Q: What does r2SCAN+rVV10 give for AgSb6Te10 in R-3m, No. 166?
A: The computed band gap including spin-orbit coupling is 0.00 eV.

Q: What does r2SCAN give for MgGeSiO5 in C2/c, No. 15?
A: The number of 4s electrons per germanium atom in filled states is 0.5, the mean energy of the filled germanium 4s states measured from the valence band edge is -8.38 eV, the number of 4p electrons per germanium atom in filled states is 1.0, the mean energy of the filled germanium 4p states measured from the valence band edge is -5.35 eV, the number of 3p electrons per silicon atom in filled states is 0.9 and the mean energy of the filled silicon 3p states measured from the valence band edge is -4.49 eV.

Task: estimate the r2SCAN result for ordered Sr0.625Ca0.375 in Cmmm, No. 65.
Answer: average net Bader charge per Sr atom 0.57 e and average net Bader charge per Ca atom -0.95 e

Task: estimate the r2SCAN result for BaLaBS4 in P21/m, No. 11.
Answer: B/G 1.99, longitudinal sound velocity 4.25 km/s, shear sound velocity 2.33 km/s, average speed of sound 2.60 km/s, characteristic Debye temperature Θ 271 K and κL,min 0.61 W/m·K